Computed values

Y3CuSnSeS6 (P1), close pair; HSE06 hybrid DFT; minimum Se–Se separation: 3.503 angstrom